DFT results

We ran rVV10 on VNi2Te3 (space group P21/m) and found that its unit-cell edge length a is 7.512 angstrom, its lattice parameter b is 3.713 angstrom and its c-axis length is 10.13 angstrom.
We ran GGA-PBEsol on a (001) film of InTi (film thickness ca. 10 Å, Miller–Bravais indices {10-10} in the hexagonal parent, Cd substitution at the outermost In positions) and found that its net spin moment is 0.59 μB per atom.
We ran r2SCAN+D3(BJ) on BiTe2 (space group C2/m) and found that its unit-cell edge length a is 18.30 angstrom, its lattice parameter b is 4.433 angstrom and its c-axis length is 13.24 angstrom.
We ran HSE on Cu substituting for Cr in WCrMn4 (space group F-43m) (1 in 4) and found that its spin polarisation of the electronic states near the Fermi level is 8.16 %, its net μ_spin per cell is 28.57 μB and its largest atomic spin magnetic moment is 2.762 μB.
We ran MACE-MPA-0+D3(BJ) (machine-learned potential) on Mg2BaPNO8 (space group P3, no. 143) (remark: doubtful: the cell and its end members may not have kept one structure) and found that its excess enthalpy over a mechanical mixture of P-3 BaMg2P2O8 and P-3 BaMg2N2O8 is 15.15 meV per atom.
We ran GGA-PBEsol on VNb2ZrN4 (space group Pmm2, no. 25) and found that its electronic DOS in a window of about ±0.4 eV centered on the Fermi energy is 0.408 states/eV per atom, its G_Hill is 177.5 GPa, its VRH-averaged elastic modulus E is 447.6 GPa and its Poisson's ratio (Hill) is 0.261.
We ran HSE on Zn substituting for Ga in Y2Ir3Ga (space group R-3m) (1 in 4) and found that its substitutional energy is 0.89 eV.
We ran HSE on WSiGe (space group P3_212, no. 153) and found that its computed E_g is 0.32 eV.
When Tl2Pd3Se2 (space group R-3m, no. 166) is calculated with HSE, the elastic tensor component C33 is 61.16 GPa, the elastic tensor component C44 is 17.75 GPa, the Poisson's ratio (Hill) is 0.384, the longitudinal sound velocity v_l (polycrystalline) is 2.616 km s⁻¹, the isotropic aggregate V_S is 1.134 km s⁻¹ and the Debye temperature derived from elastic moduli is 137.8 K.
We ran PET-OMAD-S+D3(BJ) (machine-learned potential) on a neutral Hf monovacancy (site 2 of 2) in ordered Hf0.75Ti0.25Se2 (space group P-3m1, no. 164) (36-atom cell, chemical potentials of the pure elements) and found that its formation enthalpy is 6.92 eV.
When Pt6Al6NbTi3 (space group Pmm2, no. 25) is calculated with r²SCAN, the V/N is 15.4 A^3/atom.
We ran HSE on Ir3Ru2NiBa3Sb2As4 (space group P1, no. 1) and found that its electronic DOS in a window of about ±0.4 eV centered on the Fermi energy is 0.444 states/eV per atom.